First-principles data

lanthanum nickel nitride La2NiN (space group Cmcm)
functional: r²SCAN
electron occupation of the 2p subshell per nitrogen atom: 3.9
occupied N 2p band center relative to the Fermi level: -2.72 eV

intermetallic RbPb (space group I41/acd)
functional: r²SCAN
electron occupation of the 4p subshell per rubidium atom: 6.0
centroid of the occupied Rb 4p PDOS (E_VBM = 0): -12.73 eV
electron occupation of the 6s subshell per lead atom: 1.7
centroid of the occupied Pb 6s PDOS (E_VBM = 0): -7.75 eV
electron occupation of the 6p subshell per lead atom: 2.9
centroid of the occupied Pb 6p PDOS (E_VBM = 0): -1.18 eV

intermetallic Fe3Ni3Pd2 (space group Pmmm)
functional: r²SCAN
electron occupation of the 3d subshell per iron atom: 6.6
occupied Fe 3d band center relative to the Fermi level: -3.36 eV
electron occupation of the 3d subshell per nickel atom: 8.8
occupied Ni 3d band center relative to the Fermi level: -2.21 eV
electron occupation of the 4d subshell per palladium atom: 9.3
occupied Pd 4d band center relative to the Fermi level: -3.91 eV

barium iron oxide BaFeO3 (space group P63/mmc)
functional: r2SCAN+U
electron occupation of the 5p subshell per barium atom: 5.9
occupied Ba 5p band center relative to the Fermi level: -10.81 eV
electron occupation of the 3d subshell per iron atom: 5.7
occupied Fe 3d band center relative to the Fermi level: -5.95 eV
electron occupation of the 2p subshell per oxygen atom: 5.1
occupied O 2p band center relative to the Fermi level: -2.61 eV